First-principles data

BaLaIr₄Ge₄ (#123); DFT (r2SCAN); crystal density 11.15 g/cc; decomposition energy (negative if stable) 28 meV per atom; cohesive energy 5.74 eV per atom; density of states at the Fermi level 0.50 per eV per atom
SrMg₈Ga₄ (#139); DFT (r2SCAN); crystal density 3.36 g/cc; decomposition energy (negative if stable) 45 meV per atom; cohesive energy 2.25 eV per atom; density of states at the Fermi level 0.33 per eV per atom
Cu₆Zn₃As₄S₁₂ (#1); DFT (r2SCAN); crystal density 4.38 g/cc; decomposition energy (negative if stable) 34 meV per atom; cohesive energy 3.41 eV per atom [expt.: Cu6Zn3As4S12 (nowackiite, R3): density 4.3 g/cm³ (single crystal, calculated from cell, X-ray)]
cubic sodium tungsten bronze Na₃W₄O₁₂ (#204); DFT (r2SCAN); crystal density 7.33 g/cc; decomposition energy (negative if stable) -2 meV per atom; cohesive energy 5.97 eV per atom; density of states at the Fermi level 0.17 per eV per atom
BaMg2Hg9 (I41/amd); DFT (r2SCAN); crystal density 11.20 g/cc; decomposition energy (negative if stable) 26 meV per atom; cohesive energy 1.05 eV per atom; density of states at the Fermi level 0.31 per eV per atom
Ti6VGa5 (P2/m); DFT (r2SCAN); crystal density 6.08 g/cc; decomposition energy (negative if stable) 48 meV per atom; cohesive energy 4.37 eV per atom; density of states at the Fermi level 0.52 per eV per atom
Ge(TeO₃)₂ (#14); DFT (r2SCAN); crystal density 5.10 g/cc; decomposition energy (negative if stable) -13 meV per atom; cohesive energy 4.14 eV per atom
Hg₃Bi₄Sb₂ (#2); r2SCAN+rVV10; crystal density 10.11 g/cc; decomposition energy (negative if stable) 56 meV per atom; cohesive energy 1.95 eV per atom; density of states at the Fermi level 0.29 per eV per atom